{"compound": "zinc-blende InAs", "space_group": "F-43m", "system": "Si on In's site, charge +1, no free-carrier scattering, 1e20 defects/cm³", "method": "HSE06 (partly with r²SCAN force constants) + T-matrix and Boltzmann transport", "remark": "the same calculation in r2SCAN missed its lab check on dopants that give free carriers; the defect's scattering is probably a little low", "reduction in lattice thermal conductivity at room temperature [%]": 29, "added lattice thermal resistivity Δ(1/κ_L) at room temperature [m K/kW]": 15}
{"compound": "gas-phase reaction WBr5 + H2 → WHBr4 + HBr", "method": "transition-state theory on ωB97M(2)//ωB97M-V", "remark": "not checked against measurements; spin-orbit coupling is treated only roughly", "log10 of the pseudo-first-order rate constant in s⁻¹ at 100 Pa of co-reactant and 200 °C": -6.8, "log10 of the pseudo-first-order rate constant in s⁻¹ at 100 Pa of co-reactant and 300 °C": -5.0, "log10 of the pseudo-first-order rate constant in s⁻¹ at 100 Pa of co-reactant and 400 °C": -3.8}
{"compound": "polar orthorhombic (Pca21) Hf0.5Zr0.5O2 with Sc on 6.25% of the cation sites and Ta on 6.25% of the cation sites", "system": "stress-free, one quasi-random Hf14Zr14Sc2Ta2O64 cell", "method": "HSE06", "remark": "not checked against measurements", "mean optical dielectric constant": 4.58}
{"compound": "beta-gallium oxide", "space_group": "C2/m, #12", "system": "Sb_{Ga} center, 1 × 10²⁰ charge-neutral defects per cm³ on octahedral gallium sites", "method": "HSE06 (partly with r²SCAN force constants) + T-matrix and Boltzmann transport", "remark": "the same calculation in r2SCAN missed its lab check; the longest shear waves are probably too slow", "mean phonon-defect scattering rate at 1 THz (force-constant perturbation only) [ns⁻¹]": 0.41}
{"compound": "clean (001) surface of silicon with 2×1 periodicity", "system": "reaction SiH3Cl(g) → SiH2Cl* + H* (dissociative adsorption) at neighbouring atoms of two dimers in one row (bare Si and bare Si), 2.36 nm² simulation cell", "method": "r²SCAN+rVV10", "remark": "the path was followed in a higher electronic state", "zero-point vibrational contribution to the energy of reaction, with the separated reactants as the zero of energy and the product as the final state [eV]": 0.04}
{"compound": "gaseous RuCpH(CO)2", "system": "name: dicarbonyl(cyclopentadienyl)hydridoruthenium", "method": "PBE0-D3(BJ)//ωB97X-D3(BJ)", "remark": "not checked against measurements; the ion is at best metastable; a dipole-bound anion wouldn't show in this basis", "electron affinity E(optimized neutral) − E(optimized anion) [eV]": 0.11}
{"compound": "rhombohedral ZnInGaO₄ (indium gallium zinc oxide)", "space_group": "R3m, #160", "system": "Y_{Ga} center, 1 × 10²⁰ neutral defects per cm³, ordered configuration, averaged over crystal directions", "method": "PBEsol (partly with r²SCAN force constants) + T-matrix and Boltzmann transport", "remark": "the same calculation in r2SCAN missed its lab check; the real, disordered material conducts heat much less well", "lattice thermal conductivity at room temperature with a boundary scattering length of 20 nm [W/(m·K)]": 5.01, "lattice thermal conductivity at room temperature with a boundary scattering length of 100 nm [W/(m·K)]": 8.69, "lattice thermal conductivity at room temperature with a boundary scattering length of 1000 nm [W/(m·K)]": 14.8}
{"compound": "β-Si3N4", "space_group": "P63/m", "system": "vacancy of Si next to interstitial O, charge -3, spin 1/2, about Cs symmetry, nucleus: Si with 4 N at 1.72 to 1.75 Å, 2.47 Å from the atom with the most spin, mean of 2 alike", "method": "r²SCAN on HSE06 geometries", "remark": "the isotropic part lacks core polarization", "²⁹Si isotropic hyperfine coupling constant [MHz]": -0.36, "anisotropic HF interaction constant b for ²⁹Si (defined by A∥ = a + 2b) [MHz]": -2.75}